{"compound": "hydroxylated monoclinic ZrO₂ (1̄11) surface with a bridging OH density of 4.5 nm⁻²", "system": "reaction butanal → butanal* (bound by its C and its O), in-plane cell area 1.33 nm²", "method": "r²SCAN+rVV10", "C-O distance at the transition state (a bond that the reaction forms) [Å]": 1.89, "O-Zr distance at the transition state (a bond that the reaction forms) [Å]": 2.26, "lower bound on the transition state's imaginary frequency [cm-1]": 127}